Calculated properties

According to DFT (PBEsol), the band of the Si-H stretch of SiH bonded to two Ge and Si (one mode per cell) at the reacting site after the step SiH2* → SiH* + H* (bridging neighbouring atoms of two dimers in one row (Ge and Ge)) on (001)-oriented silicon (2×1 surface, bare apart from the active site) (2.4 nm² cell) (remark: not checked against measurements; the product may have lower forms; rough, from few k-points) has an infrared intensity per cell, sum of the two in-plane polarizations of 280 km/mol. According to r²SCAN+rVV10, the band of the Hf-O stretch of OH bonded to Hf (mixed with the bend of OH bonded to Hf; the 3rd highest in wavenumber of 3 such; 2 modes per cell) at the reacting site before the step Hf-O-H* + SiCl4 → Hf-O-SiCl3* + HCl (earlier: HfCl4 binds at O-H and loses Cl as HCl, then H2O replaces the grafted group's Cl with OH, releasing HCl (three times)) on (101)-oriented alpha-cristobalite SiO<sub>2</sub> with 4.9 Q3 Si-OH surface sites per nm² (1.6 nm² cell) (remark: not checked against measurements) has an I<sub>IR</sub> per cell (E ⊥ surface) of 14 km/mol. According to DFT (PBEsol), the band of the wag of NH2 bonded to two Si (one mode per cell) at the reacting site after the step N-MoCl4* + NH3 → N-MoCl3(NH2)* + HCl (earlier: MoCl5 binds at N-H and loses Cl as HCl; one surface proton had also moved) on β-Si<sub>3</sub>N<sub>4</sub>(0001) with surface densities of 6.0 nm⁻² for NH<sub>2</sub> and 6.0 nm⁻² for NH (1.5 nm² cell) (remark: not checked against measurements; the product may have lower forms) has an I<sub>IR</sub> per cell (E ⊥ surface) of 8.1 km/mol.